[scalar-relativistic r2SCAN] an isolated pair of neutral B and Cs atoms, lowest electronic state found, positive if the Cs end is positive: electric dipole moment at an internuclear distance of 2 Å = 6.60 D, electric dipole moment at an internuclear distance of 2.2 Å = 6.90 D, electric dipole moment at an internuclear distance of 2.4 Å = 7.45 D